First-principles data

compound & case & functional & remark & binding energy offset of the hafnium 4f7/2 photoemission peak from the substrate's own peak [eV] & initial-state part of BE(Hf 4f7/2) − BE(substrate Hf 4f7/2) [eV] & ΔBE_final(Hf 4f7/2) vs. substrate peak [eV] \\
\hline
aminated m-HfO2(001) (3.8 μ-NH2 nm⁻², 3.8 μ-OH nm⁻²) & surface Hf atom (bonded to 5 O and N, and to O of the adsorbate; 1.2 Å below the adsorbate-free surface's top heavy atom) beside intact adsorbed H2O, coverage 0.95 × 10¹⁴ cm⁻² & r2SCAN ΔSCF on r2SCAN+rVV10 geometries & its lab check passed, but had no case like this; the surface is metastable, as it has a lower form; at best metastable, as a reacted form is lower; less sure for a transition metal in a compound & -0.12 & -0.31 & 0.19 \\